Computed values

Calculations on HfIr2In in I4/mmm, No. 139 with MS-PBEl (remark: doubtful: it includes the strain energy of another functional's geometry) yield a formation energy of -0.7 eV/atom.
With optB88-vdW, we obtain for the (110) face of WRu2Zn in P4/mmm, No. 123 (8.6-Å-thick slab) (remark: doubtful: it includes the strain energy of another functional's geometry) a surface formation energy of 2.4 J m-2.
With DFT (LDA), we obtain for the (110) face of VIrAl2 in Fm-3m, No. 225 (6.4-Å-thick slab) a vacuum work function of 4.8 eV.
Calculations on Li4Ta7Nb5O32 in P1, No. 1 with r2SCAN+rVV10 (remark: doubtful) yield a harmonic mean of the directional hole effective masses of 2.210 m_e.
With optB86b-vdW, we obtain for a (101) film of PtSi (ca. 8 Å thick, outermost platinum exchanged for palladium) an electronic density of states near the Fermi level (within about 0.2 eV) of 0.460 states/eV per atom.
Calculations on the (11-20) surface of BaPdZn2 in R3m (6.6 Å film) with HSE12s yield a vacuum work function of 2.9 eV.
Calculations on the neutral oxygen vacancy (site 1 of 3) in BaO6Br2 in C2/c, No. 15 (36-atom simulation cell, with respect to the elemental phases) with MACE-MPA-0+D3(BJ) (machine-learned potential) yield a defect formation enthalpy ΔHf of 0.9 eV.
With hybrid DFT (HSE06), we obtain for a neutral zinc antisite on the mercury site (site 1 of 3) in CdHg3ZnSe5 in Imm2, No. 44 (calculated in a cell of 30 atoms) a calculated width of the largest electronic gap close to EF of 0.649 eV and a calculated HOMO-LUMO gap of 0.649 eV.
With DFT (LDA), we obtain for the (100) face of LaNiGeN in P4/nmm, No. 129 (7.6-Å-thick slab) a vacuum work function of 3.2 eV.
With DFT (r2SCAN), we obtain for a potassium substitutional on cesium in CsYbCl3 in R-3m, No. 166 (1 in every 7 substituted) a cell length a of 7.637 angstrom, a c-axis lattice parameter of 9.360 angstrom, an average of the 12 shortest interatomic distances from the doping site of 3.786 angstrom and a lattice volume change on a per-atom basis of -0.416 %.
With hybrid DFT (HSE06), we obtain for the (001) face of Co4Ni in Immm, No. 71 (12.2-Å-thick slab) (remark: doubtful: it includes the strain energy of another functional's geometry) a surface formation energy of 2.3 J m-2.
With rMS-RPBEl, we obtain for the (110) surface of Ta2Mo in I4/mmm (4.5 Å film) (remark: doubtful: it includes the strain energy of another functional's geometry) a surface formation energy of 2.7 J m-2.